amorphous SiOₓ with x = 1.75 (modelled as Si40O70), reaction Si-O + H2 → Si-H + H-O of one molecule with one Si-O bond, mean over 3 typical bonds
functional: r²SCAN+rVV10
remark: barely checked against measurements; the glass is a bond-switching model; probably about 0.2 eV too low, to judge by coupled cluster on molecules
TS energy (relative to the isolated molecule and bare glass): 2.76 eV
reaction barrier measured from the molecule's most stable state beside the bond: 2.70 eV

amorphous Ga-Zn mixed oxide with a molar Ga-to-Zn ratio of 1:1, Zn atom (bonded to 4 O; 3.96 Å from the defect) at an O vacancy holding one H (charge +1; as H on metal; the missing O was bonded to 2 Ga and 2 Zn; nearest metals Ga at 1.8 Å, Ga at 2.1 Å, Zn at 2.4 Å, Zn at 2.4 Å and Zn at 3.5 Å)
functional: r2SCAN
remark: not checked against measurements; a learned potential made the glass; without the cell's charged background, about 0.2 eV higher per unit of positive charge; with the core hole its sign may differ
initial-state Zn 1s core-level binding energy shift relative to the Zn average in the defect-free film: -0.46 eV
defect-induced initial-state shift in the Zn 1s binding energy of the same atom: -0.13 eV

OH-terminated α-cristobalite SiO₂(101) with 4.9 single Si-OH groups per nm², band of the O-H stretch of hydrogen-bonded OH bonded to Si (the higher in wavenumber of 2 such; one mode per cell) at the reacting site after the step O-MoCl4* + H2O → O-MoCl3(OH)* + HCl (earlier: MoCl5 binds at O-H and loses Cl as HCl), simulation cell of 1.6 nm²
functional: rev-vdW-DF2
remark: not checked against measurements; the product may have lower forms
IR band intensity per simulation cell (electric field along the surface normal): 150 km/mol

GaN (gallium nitride), nearest-neighbor Fe(Ga)–Cd(Ga) pair, charge 0, spin 2, about C1 symmetry, nucleus: Ga with 4 N at 1.93 to 1.95 Å, 3.23 Å from the atom with the most spin
functional: HSE06
⁶⁹Ga quadrupolar coupling constant CQ: 11.1 MHz
quadrupole asymmetry parameter: 0.62
∫(ρ↑ − ρ↓) dV over the atom's Voronoi cell: 0.016 electrons
net s-electron spin within the atom's projector augmented-wave sphere: 0.005 electrons
Np↑ − Np↓ in the atom's PAW sphere: 0.013 electrons

aqueous cleavage of the Si-O bond of Si(OH)3-OH by water (helped by NH4⁺), associative attack at 1 molar etchant, with 3 more water molecules included explicitly
functional: ωB97M-V/C-PCM//B3LYP-D4
remark: this method missed its lab check
reactant-complex free energy at 25 °C, referenced to the free reactants: 17.9 kJ mol⁻¹
G(adduct intermediate) − G(separated reactants) at 25 °C: 101.4 kJ mol⁻¹
Gibbs free energy of the product complex relative to the separated reactants at 25 °C: 17.8 kJ mol⁻¹

elementary step SiI₃* → SiI₂* + I* on the Si-terminated (210) surface of HfSi (cell with b < c < a)
functional: harmonic transition-state theory on optB88-vdW//rev-vdW-DF2
remark: the same calculation in rev-vdW-DF2 missed its lab check on barriers; further bonds break past the saddle
log10 of the reverse rate coefficient in s⁻¹ per surface site at 300 °C, for unit coverages of the reacting species: 9.2

SiH₃(NiPr₂) on the clean rutile SnO₂(110) surface, molecular adsorption, coverage 0.78 nm⁻²
functional: HSE06-D3//r²SCAN+rVV10
remark: not checked against measurements; depends on the slab's thickness; at best metastable, as a reacted form is lower in r2SCAN+rVV10
adsorption energy (negative if bound): -1.57 eV

gaseous SbCl3(NMe3), name: trichloro(trimethylamine)antimony
functional: binary-encounter-Bethe (BEB) theory on G0W0 levels//ωB97X-D3(BJ)
remark: not checked against measurements
position of the maximum in the electron ionisation cross-section: 68 eV

4H-silicon carbide, nearest-neighbor Cᵢ–B(Si) pair, ground-state configuration in each charge state
functional: r2SCAN
remark: not checked against measurements
relaxation volume in charge state -1 with the Fermi level at the valence band maximum: 2.2 Å^3
relaxation volume ΔV_rel of the -1 charge state, Fermi energy at the conduction band edge: 1.8 Å^3
formation energy shift per percent of tensile biaxial (001) strain, q = -1, at EF = EV: 20 meV/%
strain derivative of the defect formation energy for uniaxial stress along [100] (tensile strain positive), charge state -1, EF at the VBM, minimum over defect orientations: -57 meV/%
strain coefficient of the formation energy (tension positive) for uniaxial loading along [100] with free lateral relaxation, most positive over orientations, charge -1, Fermi level at EV: 139 meV/%

product complex of the gas-phase abstraction MoH2(EtCp)2 + OH → MoH(EtCp)2 + H2O, doublet state
functional: ωB97X-D3(BJ)
entropy with respect to the infinitely separated reactants (298 K, 1 bar): -122.6 J/(mol K)
Hirshfeld charge of the first reactant fragment: 0.19 e
net spin population on the first reactant fragment: 1.00

beta-Ga2O3 (C2/m), Fe on Ga's site next to interstitial Li, charge +1, spin 5/2, on the Ga site with 6 O at a mean 2.00 Å, about C1 symmetry, nucleus: O with 1 Li at 1.83 Å, 2 Ga at 1.87 to 2.04 Å and 1 Fe at 2.00 Å, 2.0 Å from the atom with the most spin
functional: HSE06
isotropic ¹⁷O HFCC: -12.7 MHz
axial component of the ¹⁷O hyperfine tensor, (A∥ − A_iso)/2: -2.39 MHz
¹⁷O quadrupolar coupling constant CQ: 4.36 MHz
quadrupole asymmetry parameter: 0.84
∫(ρ↑ − ρ↓) dV over the atom's Voronoi cell: 0.108 electrons
net s-electron spin within the atom's projector augmented-wave sphere: 0.008 electrons

bixbyite indium(III) oxide (Ia3̄, no. 206), nearest-neighbor Ti(In)–N(O) pair, charge 0, on the In site with 6 O at 2.13 to 2.23 Å, atom: N with 1 Ti at 1.86 Å and 3 In at 2.22 to 2.25 Å, part of the defect
functional: r2SCAN
net Bader charge on N in the ground state: -1.47 e

an Al vacancy near the interface of SiO2 on the polar faces of Al0.25Ga0.75N, 5.9 Å into the Al0.25Ga0.75N from interface 1, the metal face, (0001), of Al0.25Ga0.75N against SiO2, at a site bonded to 4 N
functional: HSE06
remark: one site in one model; the defect moves or rebonds away from this site
total spin moment in charge state +3: 0.00 Bohr magnetons
shortest N–N internuclear distance across the vacancy with defect charge q = +3: 1.27 Å

amorphous In-Zn oxide (In:Zn = 1:5), Zn atom (bonded to 4 O; 3.77 Å from the defect) at interstitial H (charge -1; as H on metal; nearest metals Zn at 1.6 Å, Zn at 1.6 Å, Zn at 2.6 Å, Zn at 2.7 Å and Zn at 2.9 Å)
functional: LAK on r²SCAN geometries
remark: such values missed their lab check; a learned potential made the glass; the structure isn't a minimum in HSE06; usually not the lowest form at this charge; includes a lasting rearrangement of the glass
⁶⁷Zn NMR quadrupolar coupling parameter C_Q: 35.2 MHz

hexagonal NbSi₂ (niobium disilicide) (P6₂22, no. 180), freestanding 0.58-nm-diameter nanowire oriented along the [101̄0] direction, 15 atoms per unit cell, composition Nb₅Si₁₀
functional: PBEsol on rescaled r²SCAN geometries
remark: not checked against measurements; partly reconstructed from the ideal cut
per-atom excess energy E_exc vs. bulk (0 K): 1.432 eV atom⁻¹
surface excess energy based on nominal area at 0 K: 2.29 J m-2

single Zr adatom at an A step (with a square microfacet) of Hf(0001)
functional: transition-state theory on RPBE with PBEsol's prefactor
remark: the same calculation in r2SCAN+rVV10 missed its lab check on barriers; the slab's magnetism may be an artefact
step-edge diffusion hop rate per path along the lower side of the step at 25 °C: 180 s⁻¹
step-edge diffusion hop rate per path along the lower side of the step at 100 °C: 21000 s⁻¹
step-edge diffusion hop rate per path along the lower side of the step at 250 °C: 4.6e+06 s⁻¹
step-edge diffusion hop rate per path along the lower side of the step at 400 °C: 9.2e+07 s⁻¹

intermediate species in the vapor-phase ligand exchange of NiCl₂ with AlI₃ producing NiClI and AlClI₂, 2S + 1 = 3, old and new bonds coexisting
functional: PBE0-D3(BJ)//ωB97X-D3(BJ) (ωB97X-V for some structures)
remark: not checked against measurements
relative enthalpy ΔH at 298 K (isolated reactants taken as zero): -172.8 kJ mol⁻¹

monoclinic zirconium dioxide (P2₁/c, no. 14), point defect Mg(Zr), charge 0, C1 symmetry, local vibrational mode: the only one, mainly a stretch of O-O
functional: RPBE at r²SCAN's lattice
remark: its lab check passed, but had no case like this
harmonic wavenumber ν̃: 829 cm-1

Ge (germanium) (Fd3̄m, no. 227), ordered alloy formed by replacing 1 out of every 16 Ge atoms with Ga, electrically neutral R3m cell of Ge₁₅Ga, tensile test along [111], fully relaxed apart from the imposed strain
functional: r2SCAN
bond length d of the most stretched Ge–Ge pair at a tensile strain of 0%: 2.474 Å
bond length d of the most stretched Ge–Ge pair at a tensile strain of 1%: 2.486 Å
bond length d of the most stretched Ge–Ge pair at a tensile strain of 2.5%: 2.508 Å
bond length d of the most stretched Ge–Ge pair at a tensile strain of 5%: 2.549 Å
bond length d of the most stretched Ge–Ge pair at a tensile strain of 7.5%: 2.595 Å
bond length d of the most stretched Ge–Ge pair at a tensile strain of 10%: 2.650 Å

clean monoclinic HfO₂(001) slab, Cl atom (in AlCl2; bonded to Al, and to Hf of the surface) of reacted AlCl3 (split into AlCl2 (on Hf and O) and Cl (on Hf)), adsorbate coverage of 0.95 per nm²
functional: HSE06 ΔSCF on r²SCAN+rVV10 geometries
remark: not checked against measurements; the surface is metastable, as it has a lower form; other products may be lower
Cl 2p3/2 binding energy shift relative to Cl bonded to Al in gas-phase AlCl₃: -2.04 eV

ZrN (Fm-3m), in compression along [100], other stresses relaxed
functional: r2SCAN
remark: past the first instability in r2SCAN
stored elastic energy at 14% strain in compression: 689.4 meV/atom
stored elastic energy at 16% strain in compression: 983.6 meV/atom
stored elastic energy at 18% strain in compression: 1359.2 meV/atom
stored elastic energy at 20% strain in compression: 1827.6 meV/atom
stored elastic energy at 22% strain in compression: 2391.2 meV/atom
stored elastic energy at 23% strain in compression: 2703.1 meV/atom

Ti2CN (I41/amd), Os on N's site, an ordered alloy
functional: RPBE on r²SCAN geometries
remark: not checked against measurements
dissolution energy of Os with bulk Os and N₂ as reference states: 8.47 eV

La atom dissolved interstitially in amorphous In₂O₃, Fermi level at the middle of the band gap
functional: DD-PBE0 on r²SCAN geometries
remark: not checked against measurements; a learned potential made the glass
ground-state charge state: 3 e

a-InGaZnO₄ (6.9 OH/nm²), reaction OH* + MeOH → OMe* + H2O (surface group's replacement), simulation cell of area 1.16 nm²
functional: HSE06-D3(BJ)//r²SCAN+rVV10
remark: one patch of a glass that a learned potential made
calculated electronic gap of the thin slab model with its surface states prior to the reaction step: 3.01 eV
highest occupied level of the slab relative to the vacuum level before the reaction: -6.69 eV
lowest unoccupied orbital energy of the unreacted slab on the vacuum scale: -3.68 eV
calculated thin-slab band gap including surface states at the transition state: 2.99 eV
calculated post-reaction bandgap of the thin slab with surface states included and any volatile product desorbed: 3.04 eV
highest occupied level of the slab relative to the vacuum level after the reaction and removal of any gaseous product: -6.67 eV

Ta2N (P-3m1), free-standing 0.7 nm thick (01-11) film, 9 atomic layers, both faces Ta-terminated and cut 0.18 Å above the next N layer, 300 K, current along [11-2-3]
functional: RPBE on rescaled r²SCAN geometries
remark: not checked against measurements
Sharvin conductance per unit width: 4.29 G₀/nm
specific ballistic conductance Gb/A: 0.469 ×10¹⁵ S/m²
Sharvin conductance per unit area relative to the bulk value: 0.560
conductivity ratio σ/σ_bulk assuming equal, constant relaxation times: 0.355

reaction Rh(EtCp)(chd)* → Rh(cyclo[CH2CHCHCHCHCH])(EtCp)* + H* on Rh(111) precovered with 7.6 O per nm², 1.57 nm² cell, chd: 1,3-cyclohexadiene
functional: r²SCAN+rVV10//rev-vdW-DF2
remark: the same calculation in rev-vdW-DF2 missed its lab check on clean surfaces' barriers; the energy of spin polarization is rev-vdW-DF2's; the layer rearranges into a lower form than its reference; includes a transfer of charge that depends on the cell, and is probably overstated; the layer has a lower arrangement that the search missed; counts from the reactant's rearranged layer; the top may be too high, as its layer is in a higher form than the reactant's; the search may have missed a lower arrangement of the layer; the slab's lower magnetic state isn't used
activation barrier relative to the adsorbed reactant: 0.17 eV

amorphous In-Zn mixed oxide with a molar In-to-Zn ratio of 1:2, Zn atom (bonded to 4 O at 1.96 to 1.99 Å), sample 6, generated by quenching, no defect introduced
functional: r²SCAN with semicore states
remark: such values missed their lab check; a learned potential made the glass
⁶⁷Zn NMR quadrupolar coupling parameter C_Q: -10.4 MHz

Ru(0001) with 1 ML of H in fcc sites, F atom (bonded to C; one of 2 alike) of intact adsorbed CF2, adsorbate coverage of 0.99 per nm²
functional: r²SCAN+rVV10
remark: at best metastable, as a reacted form is lower; a bond of the surface opens
F-C bond distance: 1.35 Å
z coordinate relative to the highest non-hydrogen atom of the slab without adsorbate: 2.8 Å

the gas-phase ion-pair formation e⁻ + VO(OEt)3 → V(OEt)3⁺ + O⁻ + e⁻
functional: r²SCAN-D4//ωB97X-D3(BJ)
remark: not checked against measurements
thermochemical onset at 0 K: 11.31 eV

amorphous In-Zn oxide (In:Zn = 5:1), O atom (bonded to 1 In and 3 Zn at 1.96 to 2.03 Å), defect-free, quenched sample 6
functional: r²SCAN with semicore states
remark: such values missed their lab check; a learned potential made the glass
¹⁷O quadrupole coupling C_Q (eQV_zz/h): 2.81 MHz

amorphous indium gallium zinc oxide with an atomic ratio of In:Ga:Zn = 1:2:1, O atom (bonded to 2 In and 1 Zn at 1.91 to 2.09 Å), sample 5, generated by quenching, no defect introduced
functional: r²SCAN with semicore states
remark: such values missed their lab check; a learned potential made the glass
¹⁷O quadrupole coupling C_Q (eQV_zz/h): 4.62 MHz

AlN(0001), with three F for every four top Al atoms, after replacing 1.0 N per nm² by 3 F each, reaction N(surface) + 3/2 F2(g) → 3 F(surface) + 1/2 N2(g), 1.00 nm² cell
functional: rev-vdW-DF2//r²SCAN+rVV10
remark: not checked against measurements; a rebuilt layer, which a real surface needn't reach; the polar slab has an unscreened field
mean energy of reaction for building up this coverage from zero: -11.20 eV